Computed values

amorphous SiO2 with 4.1 OH per nm², reaction O-SiH2Me* + H2O → O-SiHMe(OH)* + H2 (co-reactant's ligand exchange; following O-H* + SiH3Me → O-SiH2Me* + H2; the grafted Si is bonded to one O of the surface), 1.45 nm² cell by HSE06-D3(BJ)//r2SCAN+rVV10 (remark: one patch of a glass that a learned potential made) -> vacuum-aligned lowest empty level of the slab after reaction and purge of any gaseous product -1.45 eV